r2SCANh, of the electrons alone, at long wavelengths run on Zn3Te2S (No. 4) finished: optical anisotropy Δn = 0.034, optical refractive index = 2.582
hybrid DFT (HSE06) run on ordered TaNiIn0.5Ga0.5 (No. 115) finished: calculated bandgap = 0.28 eV